Cu$_2$ZnO$_4$ in I4$_1$/amd by r2SCAN+U → magnetic moment 0.0 μB per atom